Relaxed structures from a DFT study of H2 adsorbed on Si-terminated PtSi(011) (axes b < a < c) precovered with 11.4 F per nm²

They can include metastable forms and reference structures, such as a clean host or a free molecule. Learned potentials proposed many of the starting structures, and made any amorphous part.

A slab (F18H2Pt48Si48), relaxed in rev-vdW-DF2 with the first 48 atoms held:
116
Lattice="13.2958 0 0 -5.9615 11.8844 0 0 0 27.5" pbc="T T F"
Si 6.135 1.099 6
Si 12.101 1.52 6
Si 1.321 4.07 6
Si 7.286 4.491 6
Si -3.494 7.041 6
Si 2.472 7.462 6
Si 4.988 10.012 6
Si -2.342 10.433 6
Pt 3.877 0.831 6.859
Pt 8.06 2.352 6.859
Pt -0.938 3.802 6.859
Pt 3.245 5.323 6.859
Pt 7.544 6.773 6.859
Pt -1.569 8.294 6.859
Pt 2.729 9.744 6.859
Pt 6.912 11.265 6.859
Pt 10.164 0.376 7.21
Pt 1.167 1.826 7.21
Pt 5.35 3.347 7.21
Pt 9.648 4.797 7.21
Pt 0.535 6.318 7.21
Pt 4.834 7.768 7.21
Pt -4.279 9.289 7.21
Pt 0.019 10.739 7.21
Si 7.906 0.108 8.069
Si 10.422 2.658 8.069
Si 3.091 3.079 8.069
Si 5.607 5.629 8.069
Si -1.723 6.051 8.069
Si 0.793 8.601 8.069
Si 6.758 9.022 8.069
Si -4.021 11.572 8.069
Si 4.608 0.151 9.099
Si 7.124 2.701 9.099
Si -0.206 3.122 9.099
Si 2.31 5.672 9.099
Si 8.275 6.093 9.099
Si -2.505 8.643 9.099
Si 3.461 9.065 9.099
Si 5.977 11.615 9.099
Pt 0.567 0.984 9.958
Pt 4.866 2.433 9.958
Pt 9.049 3.955 9.958
Pt 0.051 5.405 9.958
Pt 4.234 6.926 9.958
Pt 8.533 8.376 9.958
Pt -0.58 9.897 9.958
Pt 3.719 11.347 9.958
Pt 6.922 0.467 10.196
Pt 11.159 1.951 10.216
Pt 2.097 3.38 10.219
Pt 6.351 4.914 10.199
Pt 1.557 7.938 10.239
Pt 5.802 9.372 10.246
Pt -2.661 6.36 10.292
Pt -3.26 10.922 10.329
Si 4.053 4.563 11.023
Si 6.528 7.204 11.018
Si 8.91 1.611 11.077
Si -1.763 4.206 11.122
Si -0.691 7.557 11.077
Si 1.69 10.244 11.131
Si 7.749 10.722 11.086
Si 2.951 1.384 11.293
Si 4.358 10.404 12.142
Si 7.848 3.982 12.225
Si 3.116 7.065 12.207
Si 9.216 7.424 12.174
Si -1.665 10.002 12.23
Pt 5.508 4.078 12.806
Pt 9.9 5.092 12.881
Pt 0.832 6.856 12.852
Pt -4.044 9.71 12.918
Pt 7.602 1.77 13.041
Pt 2.896 4.86 13.048
Pt 7.302 6.333 13.049
Pt 5.162 8.096 12.955
Pt 0.283 11.053 13.015
Pt 10.456 0.747 13.089
Pt 6.561 10.707 13.073
Pt -1.307 3.161 13.172
Pt -1.847 7.719 13.177
Pt 2.488 9.296 13.184
Pt 3.643 0.266 13.283
Pt 1.441 2.228 13.267
Si 0.48 4.636 13.65
Si 9.604 2.874 13.95
Si 12.785 1.004 13.958
Si 7.355 8.614 13.992
Si 0.195 8.848 14.09
Si 4.785 6.023 14.295
Si 5.614 1.1 14.479
Si 3.408 11.085 14.581
Si -2.723 6.273 14.888
F 5.278 2.602 15.027
Si -3.301 10.762 14.957
F 0.498 4.795 15.257
F 5.973 5.666 15.358
F 3.691 6.53 15.372
F 12.57 0.834 15.54
Si 2.145 2.43 15.525
F 9.389 3.045 15.528
F 4.506 10.355 15.501
F 7.354 8.581 15.585
F 2.989 3.783 15.683
F 9.308 6.795 15.714
F 0.163 8.881 15.686
F 2.452 11.764 15.658
F 5.762 0.34 15.884
F -2.372 9.916 15.935
F -4.543 11.166 15.871
F -1.899 5.459 15.971
F 3.092 1.314 16.184
F 0.951 2.531 16.558
H 10.921 1.079 17.68
H 10.19 1.191 17.809

A slab (F18H2Pt48Si48), relaxed in rev-vdW-DF2 with the first 48 atoms held:
116
Lattice="13.2958 0 0 -5.9615 11.8844 0 0 0 27.5" pbc="T T F"
Si 6.135 1.099 6
Si 12.101 1.52 6
Si 1.321 4.07 6
Si 7.286 4.491 6
Si -3.494 7.041 6
Si 2.472 7.462 6
Si 4.988 10.012 6
Si -2.342 10.433 6
Pt 3.877 0.831 6.859
Pt 8.06 2.352 6.859
Pt -0.938 3.802 6.859
Pt 3.245 5.323 6.859
Pt 7.544 6.773 6.859
Pt -1.569 8.294 6.859
Pt 2.729 9.744 6.859
Pt 6.912 11.265 6.859
Pt 10.164 0.376 7.21
Pt 1.167 1.826 7.21
Pt 5.35 3.347 7.21
Pt 9.648 4.797 7.21
Pt 0.535 6.318 7.21
Pt 4.834 7.768 7.21
Pt -4.279 9.289 7.21
Pt 0.019 10.739 7.21
Si 7.906 0.108 8.069
Si 10.422 2.658 8.069
Si 3.091 3.079 8.069
Si 5.607 5.629 8.069
Si -1.723 6.051 8.069
Si 0.793 8.601 8.069
Si 6.758 9.022 8.069
Si -4.021 11.572 8.069
Si 4.608 0.151 9.099
Si 7.124 2.701 9.099
Si -0.206 3.122 9.099
Si 2.31 5.672 9.099
Si 8.275 6.093 9.099
Si -2.505 8.643 9.099
Si 3.461 9.065 9.099
Si 5.977 11.615 9.099
Pt 0.567 0.984 9.958
Pt 4.866 2.433 9.958
Pt 9.049 3.955 9.958
Pt 0.051 5.405 9.958
Pt 4.234 6.926 9.958
Pt 8.533 8.376 9.958
Pt -0.58 9.897 9.958
Pt 3.719 11.347 9.958
Pt 2.09 3.38 10.133
Pt 6.956 0.455 10.197
Pt 11.211 1.957 10.178
Pt -2.695 6.364 10.229
Pt 6.286 4.926 10.266
Pt 5.793 9.394 10.271
Pt 1.551 7.932 10.402
Pt -3.277 10.918 10.363
Si 8.972 1.605 10.994
Si 2.824 1.341 11.15
Si -1.818 4.234 11.079
Si 6.454 7.241 11.1
Si -0.716 7.577 11.133
Si 7.709 10.719 11.093
Si 1.75 10.23 11.195
Si 4.123 4.461 11.383
Si 5.436 1.561 12.193
Si 7.959 4.087 12.196
Pt 2.059 5.085 12.344
Si 3.177 7.122 12.283
Si 9.034 7.586 12.255
Si -1.715 10.176 12.277
Si 4.182 10.457 12.38
Pt 1.157 2.18 12.764
Pt 0.285 11.264 12.775
Pt 10.494 0.896 12.901
Pt 9.981 5.24 12.948
Pt 7.819 1.834 12.977
Pt 7.289 6.199 13.013
Pt -2.086 7.992 13.003
Pt 6.457 10.815 13.035
Pt 5.652 3.824 13.134
Pt 5.256 8.103 13.117
Pt -4.183 9.897 13.068
Pt -1.297 3.327 13.202
Pt 3.515 0.484 13.273
Pt -0.301 6.027 13.339
Pt 2.3 9.152 13.273
Si 12.723 1.078 13.925
Si 9.71 2.94 13.969
Si 0.901 4.076 14.117
Si 5.22 5.885 14.432
Si 7.27 8.918 14.452
Si 4.469 2.296 14.586
Si 0.829 7.75 14.562
Si -2.105 5.933 14.898
F 3.707 5.827 14.976
Si -3.335 11.053 15.039
F 8.042 7.757 15.277
F -0.302 8.669 15.261
Si 2.56 10.349 15.312
F 1.953 11.84 15.277
F 12.67 1.147 15.523
F 9.422 3.018 15.538
F 5.557 1.67 15.587
F 3.393 2.971 15.55
F 4.107 10.551 15.639
F 1.042 4.017 15.692
F 6.776 9.776 15.725
F 6.022 5.951 15.822
F 1.479 6.979 15.805
F -2.613 7.127 15.822
F -1.794 4.8 15.98
F -2.392 10.168 15.959
F -4.38 11.682 16.054
F 1.922 9.682 16.602
H 4.053 7.747 17.35
H 4.662 8.187 17.353

A slab (F18H2Pt48Si48), relaxed in rev-vdW-DF2 with the first 48 atoms held:
116
Lattice="13.2958 0 0 -5.9615 11.8844 0 0 0 27.5" pbc="T T F"
Si 6.135 1.099 6
Si 12.101 1.52 6
Si 1.321 4.07 6
Si 7.286 4.491 6
Si -3.494 7.041 6
Si 2.472 7.462 6
Si 4.988 10.012 6
Si -2.342 10.433 6
Pt 3.877 0.831 6.859
Pt 8.06 2.352 6.859
Pt -0.938 3.802 6.859
Pt 3.245 5.323 6.859
Pt 7.544 6.773 6.859
Pt -1.569 8.294 6.859
Pt 2.729 9.744 6.859
Pt 6.912 11.265 6.859
Pt 10.164 0.376 7.21
Pt 1.167 1.826 7.21
Pt 5.35 3.347 7.21
Pt 9.648 4.797 7.21
Pt 0.535 6.318 7.21
Pt 4.834 7.768 7.21
Pt -4.279 9.289 7.21
Pt 0.019 10.739 7.21
Si 7.906 0.108 8.069
Si 10.422 2.658 8.069
Si 3.091 3.079 8.069
Si 5.607 5.629 8.069
Si -1.723 6.051 8.069
Si 0.793 8.601 8.069
Si 6.758 9.022 8.069
Si -4.021 11.572 8.069
Si 4.608 0.151 9.099
Si 7.124 2.701 9.099
Si -0.206 3.122 9.099
Si 2.31 5.672 9.099
Si 8.275 6.093 9.099
Si -2.505 8.643 9.099
Si 3.461 9.065 9.099
Si 5.977 11.615 9.099
Pt 0.567 0.984 9.958
Pt 4.866 2.433 9.958
Pt 9.049 3.955 9.958
Pt 0.051 5.405 9.958
Pt 4.234 6.926 9.958
Pt 8.533 8.376 9.958
Pt -0.58 9.897 9.958
Pt 3.719 11.347 9.958
Pt 11.19 1.948 10.217
Pt -2.677 6.392 10.235
Pt 1.561 7.9 10.25
Pt 5.758 9.377 10.176
Pt 6.965 0.44 10.325
Pt 2.123 3.402 10.293
Pt 6.341 4.969 10.338
Pt -3.321 10.89 10.328
Si -0.7 7.593 11.007
Si -1.924 4.231 11.061
Si 4.073 4.612 11.139
Si 6.513 7.292 11.078
Si 1.871 10.224 11.142
Si 7.623 10.683 11.081
Si 2.796 1.275 11.211
Si 9.041 1.533 11.175
Si 5.531 1.529 12.226
Si 7.862 4.175 12.246
Si 0.898 4.392 12.245
Si 3.174 7.327 12.158
Si 9.272 7.525 12.156
Si -1.589 10.216 12.223
Pt 1.016 1.998 12.787
Pt 9.904 5.253 12.8
Pt 0.826 6.849 12.901
Pt 5.47 3.787 12.955
Pt -1.755 7.968 13.035
Pt 5.187 8.336 12.981
Pt -3.998 9.817 13.038
Pt 7.881 1.951 13.113
Pt 7.307 6.514 13.131
Pt 0.471 11.287 13.133
Pt 10.73 1.102 13.211
Pt -1.179 3.605 13.208
Pt 3.119 5.252 13.227
Pt 2.618 9.41 13.19
Pt 6.884 11.15 13.158
Pt 3.59 0.479 13.308
Si 4.553 10.699 13.798
Si 0.309 8.988 13.959
Si 9.763 3.171 14.051
Si 4.042 2.543 14.463
Si -0.414 5.534 14.453
Si 4.641 6.633 14.55
Si 8.022 8.409 14.47
Si -0.557 1.492 14.575
F 2.767 3.382 15.042
Si -3.11 10.924 15.05
F -1.577 6.255 15.306
F 4.619 10.515 15.394
Si 0.943 11.868 15.415
F 12.978 0.194 15.532
F 5.77 5.921 15.465
F 9.041 7.652 15.462
F 6.973 9.008 15.521
F 9.544 3.392 15.617
F 0.575 5.005 15.591
F 0.274 8.84 15.552
F 7.414 1.48 15.731
F 3.674 7.267 15.663
F -2.196 9.791 15.707
F 4.853 2.302 15.819
F -0.698 2.55 15.796
F 2.081 10.941 16.033
F -3.959 11.441 16.283
F -0.331 11.658 16.348
H 1.476 7.381 17.751
H 1.278 6.664 17.856

A slab (F18H2Pt48Si48), relaxed in rev-vdW-DF2 with the first 48 atoms held:
116
Lattice="13.2958 0 0 -5.9615 11.8844 0 0 0 27.5" pbc="T T F"
Si 6.135 1.098 6
Si 12.1 1.52 6
Si 1.321 4.07 6
Si 7.286 4.491 6
Si -3.494 7.041 6
Si 2.472 7.462 6
Si 4.988 10.012 6
Si -2.342 10.433 6
Pt 3.877 0.831 6.859
Pt 8.06 2.352 6.859
Pt -0.938 3.802 6.859
Pt 3.245 5.323 6.859
Pt 7.544 6.773 6.859
Pt -1.569 8.294 6.859
Pt 2.729 9.744 6.859
Pt 6.912 11.265 6.859
Pt 10.164 0.376 7.21
Pt 1.167 1.826 7.21
Pt 5.35 3.347 7.21
Pt 9.648 4.797 7.21
Pt 0.535 6.318 7.21
Pt 4.834 7.768 7.21
Pt -4.279 9.289 7.21
Pt 0.02 10.739 7.21
Si 7.906 0.108 8.069
Si 10.422 2.658 8.069
Si 3.091 3.08 8.069
Si 5.607 5.629 8.069
Si -1.723 6.051 8.069
Si 0.793 8.6 8.069
Si 6.758 9.022 8.069
Si -4.021 11.572 8.069
Si 4.608 0.151 9.099
Si 7.124 2.701 9.099
Si -0.206 3.122 9.099
Si 2.31 5.672 9.099
Si 8.275 6.093 9.099
Si -2.505 8.643 9.099
Si 3.461 9.064 9.099
Si 5.977 11.614 9.099
Pt 0.567 0.984 9.958
Pt 4.866 2.434 9.958
Pt 9.049 3.955 9.958
Pt 0.051 5.405 9.958
Pt 4.234 6.926 9.958
Pt 8.533 8.376 9.958
Pt -0.58 9.897 9.958
Pt 3.718 11.347 9.958
Pt 6.925 0.454 10.239
Pt 6.328 4.904 10.222
Pt -2.669 6.397 10.203
Pt 1.539 7.936 10.226
Pt 2.161 3.477 10.348
Pt 5.819 9.354 10.286
Pt -3.281 10.854 10.268
Pt 11.157 2.005 10.367
Si 2.889 1.308 11.102
Si 8.872 1.688 11.111
Si 6.509 7.2 11.114
Si 1.726 10.213 11.085
Si -1.885 4.297 11.242
Si 4.131 4.636 11.208
Si -0.694 7.529 11.152
Si 7.83 10.543 11.191
Si 5.642 1.602 12.229
Si 8.086 4.321 12.248
Si 3.262 7.138 12.233
Si -1.739 10.156 12.225
Si 4.382 10.47 12.159
Si -0.474 1.279 12.312
Si 9.185 7.686 12.285
Si 0.659 4.646 12.403
Pt 10.03 5.475 12.832
Pt 5.704 3.916 12.864
Pt 0.981 6.982 12.919
Pt 0.324 11.139 12.869
Pt 3.739 0.457 13.084
Pt 10.387 0.929 13.085
Pt 7.875 2.145 13.114
Pt 1.606 2.356 13.057
Pt 7.32 6.443 13.117
Pt 6.506 10.908 13.06
Pt -1.713 7.987 13.169
Pt 5.208 8.268 13.172
Pt 2.5 9.397 13.19
Pt -4.183 10.018 13.24
Pt 3.06 4.951 13.331
Pt -1.219 3.454 13.454
Si 0.274 9.012 14.148
Si 1.548 0.296 14.458
Si 3.197 11.309 14.502
Si 4.413 6.499 14.613
Si 7.15 9.012 14.596
F 6.571 2.974 14.708
F -2.872 8.959 14.801
Si 10.633 2.329 15.001
Si 2.753 3.304 14.992
F 7.98 0.127 15.345
F 7.863 7.74 15.32
F 0.228 0.526 15.355
Si -1.077 4.859 15.386
F 5.6 5.794 15.443
F -2.184 6.025 15.456
F 4.029 2.586 15.605
F 9.421 3.193 15.582
F 0.303 5.646 15.556
F 4.119 10.672 15.639
F 2.633 0.213 15.661
F 0.111 9.132 15.728
F 3.49 7.144 15.752
F 6.807 9.848 15.917
F 11.108 1.454 16.236
F 1.759 3.442 16.227
F -1.262 4.045 16.745
H 0.129 1.242 18.073
H 0.616 1.594 18.524

A slab (F18H2Pt48Si48), relaxed in rev-vdW-DF2 with the first 48 atoms held:
116
Lattice="13.2958 0 0 -5.9615 11.8844 0 0 0 27.5" pbc="T T F"
Si 6.135 1.099 6
Si 12.101 1.52 6
Si 1.321 4.07 6
Si 7.286 4.491 6
Si -3.494 7.041 6
Si 2.472 7.462 6
Si 4.988 10.012 6
Si -2.342 10.433 6
Pt 3.877 0.831 6.859
Pt 8.06 2.352 6.859
Pt -0.938 3.802 6.859
Pt 3.245 5.323 6.859
Pt 7.544 6.773 6.859
Pt -1.569 8.294 6.859
Pt 2.729 9.744 6.859
Pt 6.912 11.265 6.859
Pt 10.164 0.376 7.21
Pt 1.167 1.826 7.21
Pt 5.35 3.347 7.21
Pt 9.648 4.797 7.21
Pt 0.535 6.318 7.21
Pt 4.834 7.768 7.21
Pt -4.279 9.289 7.21
Pt 0.019 10.739 7.21
Si 7.906 0.108 8.069
Si 10.422 2.658 8.069
Si 3.091 3.079 8.069
Si 5.607 5.629 8.069
Si -1.723 6.051 8.069
Si 0.793 8.601 8.069
Si 6.758 9.022 8.069
Si -4.021 11.572 8.069
Si 4.608 0.151 9.099
Si 7.124 2.701 9.099
Si -0.206 3.122 9.099
Si 2.31 5.672 9.099
Si 8.275 6.093 9.099
Si -2.505 8.643 9.099
Si 3.461 9.065 9.099
Si 5.977 11.615 9.099
Pt 0.567 0.984 9.958
Pt 4.866 2.433 9.958
Pt 9.049 3.955 9.958
Pt 0.051 5.405 9.958
Pt 4.234 6.926 9.958
Pt 8.533 8.376 9.958
Pt -0.58 9.897 9.958
Pt 3.719 11.347 9.958
Pt 6.95 0.458 10.197
Pt 11.195 1.957 10.189
Pt 2.091 3.402 10.17
Pt -2.682 6.346 10.211
Pt 5.796 9.393 10.192
Pt 6.35 5.001 10.255
Pt 1.584 7.918 10.414
Pt -3.284 10.909 10.4
Si 4.02 4.616 11.024
Si 8.964 1.599 11.051
Si -1.811 4.21 11.092
Si -0.707 7.594 11.053
Si 7.676 10.722 11.092
Si 2.834 1.328 11.207
Si 6.488 7.285 11.156
Si 1.72 10.254 11.217
Si 7.917 4.13 12.184
Si 9.079 7.392 12.159
Si 3.178 7.143 12.33
Si -1.682 10.062 12.294
Si 5.262 1.594 12.386
Si 4.173 10.592 12.366
Pt 1.128 2.189 12.721
Pt 5.601 3.894 12.797
Pt 5.089 8.393 12.803
Pt 0.231 11.302 12.786
Pt 9.928 5.217 12.883
Pt 10.502 0.98 13.015
Pt 7.749 1.887 12.997
Pt 0.728 6.61 12.991
Pt -1.978 7.788 12.981
Pt -4.198 9.671 12.974
Pt 3.087 4.948 13.11
Pt 6.538 10.876 13.069
Pt 7.155 6.336 13.239
Pt -1.307 3.401 13.284
Pt 3.385 0.33 13.374
Pt 2.309 9.313 13.389
Si 0.926 4.264 13.821
Si -0.554 1.142 13.993
Si 9.639 3.01 14.005
Si -1.3 5.741 14.073
Si 7.783 8.26 14.482
Si 5.833 5.123 14.822
Si 1.19 7.891 14.921
Si -3.463 10.709 14.986
F 8.104 0.137 15.345
Si 3.984 1.438 15.363
F 3.547 2.976 15.447
F 1.03 4.204 15.428
F 6.654 8.984 15.374
Si 2.71 10.521 15.366
F -0.456 1.177 15.591
F 5.568 1.435 15.575
F 9.411 3.165 15.578
F 4.591 5.818 15.55
F 8.817 7.758 15.611
F -1.339 5.754 15.671
F -0.111 8.399 15.684
F 4.269 10.654 15.673
F -2.414 9.857 15.821
F 6.566 4.318 15.985
F 2.021 7.052 15.987
F -4.658 11.018 15.986
F 3.39 0.785 16.696
F 2.07 9.879 16.681
H 4.44 7.783 17.571
H 4.954 8.33 17.61

A slab (F18Pt48Si48), relaxed in rev-vdW-DF2 with the first 48 atoms held:
114
Lattice="13.2958 0 0 -5.9615 11.8844 0 0 0 27.5" pbc="T T F"
Si 6.135 1.099 6
Si 12.101 1.52 6
Si 1.321 4.07 6
Si 7.286 4.491 6
Si -3.494 7.041 6
Si 2.472 7.462 6
Si 4.988 10.012 6
Si -2.342 10.433 6
Pt 3.877 0.831 6.859
Pt 8.06 2.352 6.859
Pt -0.938 3.802 6.859
Pt 3.245 5.323 6.859
Pt 7.544 6.773 6.859
Pt -1.569 8.294 6.859
Pt 2.729 9.744 6.859
Pt 6.912 11.265 6.859
Pt 10.164 0.376 7.21
Pt 1.167 1.826 7.21
Pt 5.35 3.347 7.21
Pt 9.648 4.797 7.21
Pt 0.535 6.318 7.21
Pt 4.834 7.768 7.21
Pt -4.279 9.289 7.21
Pt 0.019 10.739 7.21
Si 7.906 0.108 8.069
Si 10.422 2.658 8.069
Si 3.091 3.079 8.069
Si 5.607 5.629 8.069
Si -1.723 6.051 8.069
Si 0.793 8.601 8.069
Si 6.758 9.022 8.069
Si -4.021 11.572 8.069
Si 4.608 0.151 9.099
Si 7.124 2.701 9.099
Si -0.206 3.122 9.099
Si 2.31 5.672 9.099
Si 8.275 6.093 9.099
Si -2.505 8.643 9.099
Si 3.461 9.065 9.099
Si 5.977 11.615 9.099
Pt 0.567 0.984 9.958
Pt 4.866 2.433 9.958
Pt 9.049 3.955 9.958
Pt 0.051 5.405 9.958
Pt 4.234 6.926 9.958
Pt 8.533 8.376 9.958
Pt -0.58 9.897 9.958
Pt 3.719 11.347 9.958
Pt 6.95 0.458 10.197
Pt 11.195 1.958 10.19
Pt 2.09 3.403 10.171
Pt -2.681 6.345 10.211
Pt 5.795 9.394 10.191
Pt 6.351 5.001 10.255
Pt 1.584 7.918 10.416
Pt -3.284 10.91 10.403
Si 4.022 4.616 11.021
Si 8.964 1.599 11.052
Si -1.811 4.21 11.092
Si -0.708 7.595 11.053
Si 7.675 10.722 11.092
Si 2.833 1.33 11.207
Si 6.487 7.285 11.155
Si 1.719 10.254 11.217
Si 7.917 4.128 12.183
Si 9.081 7.393 12.158
Si 3.179 7.138 12.331
Si -1.682 10.063 12.293
Si 5.262 1.595 12.387
Si 4.172 10.592 12.365
Pt 1.13 2.193 12.723
Pt 5.6 3.896 12.796
Pt 5.089 8.392 12.802
Pt 0.232 11.303 12.786
Pt 9.928 5.216 12.881
Pt 10.501 0.979 13.016
Pt 7.749 1.887 12.998
Pt 0.725 6.609 12.99
Pt -1.978 7.79 12.982
Pt -4.199 9.671 12.975
Pt 3.08 4.94 13.106
Pt 6.537 10.876 13.069
Pt 7.158 6.334 13.234
Pt -1.309 3.4 13.286
Pt 3.384 0.33 13.374
Pt 2.308 9.31 13.386
Si 0.921 4.265 13.826
Si -0.553 1.142 13.991
Si 9.639 3.009 14.006
Si -1.303 5.74 14.073
Si 7.785 8.256 14.482
Si 5.836 5.126 14.82
Si 1.191 7.888 14.92
Si -3.464 10.709 14.986
F 8.113 0.13 15.349
Si 3.98 1.44 15.363
F 3.551 2.981 15.442
F 1.026 4.205 15.433
F 6.651 8.968 15.376
Si 2.713 10.512 15.366
F -0.454 1.175 15.589
F 5.563 1.428 15.581
F 9.408 3.166 15.578
F 4.608 5.838 15.557
F 8.822 7.755 15.609
F -1.345 5.755 15.671
F -0.11 8.396 15.682
F 4.273 10.636 15.674
F -2.414 9.86 15.823
F 6.567 4.313 15.98
F 2.023 7.051 15.985
F -4.66 11.015 15.986
F 3.377 0.795 16.696
F 2.073 9.87 16.681
